First-principles data

[ωB97M-V//ωB97X-D3(BJ)] SiCl₃CH₂⁻ + SiCl₃ dissociation channel of gas-phase CH₂(SiCl₃)₂⁻, parent molecule: bis(trichlorosilyl)methane (remark: not checked against measurements): D(0 K) = 2.48 eV
[r2SCAN+rVV10] clean α-Al₂O₃(0001), Ga atom (in C4H10Ga; bonded to 2 C, and to 2 O of the surface) of reacted GaEt3 (split into C4H10Ga (on Al and O) and C2H5 (on Al)), coverage 0.73 per nm² (remark: other products may be lower): shortest Ga–C bond length = 1.97 Å, longest Ga–C bond length = 2.29 Å, smallest r(Ga–O) to a substrate atom = 1.91 Å, d_max(Ga–O_surf) = 1.94 Å, vertical distance above the highest heavy atom of the adsorbate-free surface = 1.3 Å
[ωB97X-D3(BJ)] gaseous AlHBr2, name: dibromohydridoaluminium: Al–H separation = 1.561 Å, Al–Br interatomic distance (central atom to ligand) = 2.232 Å, Br–Al–Br valence angle = 118 degrees, ∠Br–Al–H = 121 degrees
[GGA-PBEsol] H interstitial in a TiN(001)/monoclinic HfO₂(010)/TiN(001) stack containing 3.7 additional O per nm², 2.7 Å inside the electrode from interface 1, 9.4×10¹³ per cm² (remark: one site in one model): Bader effective charge of the H atom (negative = electrons gained) = 0.20 e
[GGA-PBEsol] polar Pca2₁ phase of ZrO₂ with 6.25 cat.% Ce, (111) film at -2% biaxial strain, one quasi-random Zr30Ce2O64 cell, single domain, axis 1 the long one and 3 along the polarization as counted from fluorite (remark: not checked against measurements): stiffness matrix element C11 = 393 GPa, stiffness matrix element C22 = 384 GPa, stiffness matrix element C33 = 363 GPa, stiffness matrix element C23 = 136 GPa, stiffness matrix element C13 = 135 GPa, stiffness matrix element C12 = 170 GPa
[r2SCAN + dilute-defect thermodynamics] hexagonal Zr₄Al₃ [No. 191], 0.2 at.% excess Al (remark: this method missed its lab check on diffusion in compounds; uses lower magnetic states in which it wasn't relaxed): Q_eff ⊥ c (300 °C, Zr antisite-vacancy pair, formation + migration) = 7.43 eV, effective activation energy for divacancy-mediated diffusion in the basal plane at 300 °C (formation + migration) = 6.07 eV
[harmonic transition-state theory on optB88-vdW//rev-vdW-DF2] reaction Ti(N(CH3)2)3(NH2)(Cp)* → Ti(HN(CH3)2)(N(CH3)2)2Cp(NH)* on N/Ti-terminated TiN(100) (remark: the same calculation in rev-vdW-DF2 missed its lab check on barriers; further bonds break past the saddle): lg(k_fwd/s⁻¹) at 200 °C = 3.2, lg(k_fwd/s⁻¹) at 300 °C = 5.4, lg(k_fwd/s⁻¹) at 400 °C = 6.9, 300 °C reverse rate constant, log10(k/s⁻¹) = -3.4
[r²SCAN] monoclinic HfO2 [P21/c], interstitial Co, net spin 2 μB at charge +1 and 1 μB at charge 0, in a metastable form at charge 0 (remark: such values missed their lab check): E_rel (q = +1, from the q = 0 geometry) = 0.96 eV, Huang–Rhys factor on the q = +1 potential energy surface, starting from the q = 0 structure = 41, effective phonon energy at charge +1, +1/0 configuration coordinate = 18 meV, E_rel (q = 0, from the q = +1 geometry) = 0.97 eV, Huang–Rhys factor on the q = 0 potential energy surface, starting from the q = +1 structure = 37, effective phonon energy at charge 0, +1/0 configuration coordinate = 21 meV
[r²SCAN] Ge [No. 227], ordered substitutional alloy with Pb occupying 1/16 of the Ge sites, neutral Ge15Pb cell of symmetry F-43m, in tension along [111], other stresses relaxed: transverse strain ε⊥ orthogonal to [11̄0] and the load under an applied tensile strain of 1% = -0.2 %, transverse strain ε⊥ orthogonal to [11̄0] and the load under an applied tensile strain of 2.5% = -0.4 %, transverse strain ε⊥ orthogonal to [11̄0] and the load under an applied tensile strain of 5% = -0.7 %, transverse strain ε⊥ orthogonal to [11̄0] and the load under an applied tensile strain of 7.5% = -0.9 %, transverse strain ε⊥ orthogonal to [11̄0] and the load under an applied tensile strain of 10% = -1.1 %, transverse strain ε⊥ orthogonal to [11̄0] and the load under an applied tensile strain of 12.5% = -1.3 %
[rev-vdW-DF2] the reaction MoNCl2* → MoNCl* + Cl* on Mo/N-terminated β-Mo2N(001): stretched Mo-Cl bond length in the TS geometry (bond breaking) = 3.17 Å, abs(ν_imag) at the TS, rigid slab = 68 1/cm, net Bader charge of the adsorbate at the transition state = -1.25 e, ZPE difference between transition state and initial state = -0.02 eV
[r2SCAN on r2SCAN+rVV10 geometries] clean (110) surface of NiAl, C atom (bonded to H and 2 C; one of 4 alike) of intact adsorbed MgCp2, coverage 1.08 per nm² (remark: partly dissociated, with a bond stretched by over 18%): Q_Bader of C (ground state) = -0.20 e, Bader charge on C in the core-hole state, including the charge of the hole = -1.31 e, gain in QTAIM electron population of the adsorbate due to the core hole (exaggerates the charge transfer) = 0.60, initial-state C 1s CLS range over like atoms (max − min) = 0.20 eV
[r²SCAN] c-BN, Si_B, charge +1: isotropic on-site force constant of Si = 48.6 eV/Å²